{"compound": "Cu2PbO2", "space_group": "C2/c, monoclinic", "system": "temperature: 900, bands: hse06, carriers: holes, doping: 19", "method": "AMSET without the carriers' screening of phonons (r2SCAN's bands fitted to HSE06's, with spin-orbit coupling)", "Seebeck coefficient with 10¹⁹ holes per cm³ at 900 K by AMSET [μV/K]": 623, "peak power factor with holes at 900 K by AMSET [μW/(cm K²)]": 3.8, "peak power factor with holes at 900 K by AMSET along the best axis [μW/(cm K²)]": 5.4, "ratio of the best axis's peak power factor with holes at 900 K by AMSET to the worst axis's at that doping": 2.2, "peak figure of merit with holes at 900 K for an assumed lattice": 0.32}